Calculated properties

- VNbO4 (100) surface [Imm2], thickness t = 5.9 Å: SevenNet-l3i5 (machine-learned potential) surface energy 0.43 J/m²
- Si3CGe2 (100) surface [Imm2], thickness t = 5.5 Å: PET-MAD-S 1.6 (machine-learned potential) surface energy 1.23 J/m²
- wurtzite ZnS (10-10) surface [P63mc], thickness t = 6.6 Å: PET-OMat-S (machine-learned potential) surface energy 0.36 J/m²
- TiW2 (110) surface [C2/m], thickness t = 7.8 Å: DFT-PBE surface energy 2.96 J/m²
- ZrTi4N5 [I4/mmm], (110) surface, 8.5 Å film: PET-MAD-S 1.6 (machine-learned potential) surface energy 1.24 J/m²
- CsCl-type CsI (110) surface [Pm-3m], thickness t = 9.6 Å: PET-OMAD-S (machine-learned potential) surface energy 0.11 J/m²
- RuIrO4 (100) surface [P-421m], thickness t = 6.7 Å: DFT-PBEsol surface energy 2.03 J/m²
- RbCuBr3 [Pbcn], (010) surface, 12.2 Å film: DFT-PBEsol (remark: not the ground state) surface energy 0.09 J/m²
- TaNb [Pm-3m], (110) surface, 9.3 Å film: DFT-PBEsol surface energy 2.43 J/m²
- MgZn4O5 [I4/mmm], (110) surface, 6.4 Å film: r2SCAN+D3(BJ)-ATM (remark: doubtful: it includes the strain energy of another functional's geometry) surface energy 1.06 J/m²
- InAlO3 [R3m], (11-20) surface, 6.5 Å film: DFT-r2SCAN surface energy 1.44 J/m²
- C40 TaGe2 (0001) surface, thickness t = 11.4 Å: vdW-DF-cx (remark: doubtful: it includes the strain energy of another functional's geometry) surface energy 2.15 J/m²
- karrooite (MgTi2O5), (001) surface plane, thickness t = 5.1 Å: PET-OMAD-S (machine-learned potential) surface energy 1.36 J/m²
- Hf3C2N [C2/m], (100) surface, 6.8 Å film: r2SCAN+rVV10 (remark: doubtful: it includes the strain energy of another functional's geometry) surface energy 2.00 J/m²
- NaBiTe2 (11-20) surface [R-3m], thickness t = 9.0 Å: AM05 (remark: doubtful: it includes the strain energy of another functional's geometry) surface energy 0.28 J/m²
- HfTiSi2 [P21/m], (010) surface, 3.7 Å film: DFT-PBEsol (remark: doubtful: it includes the strain energy of another functional's geometry) surface energy 2.15 J/m²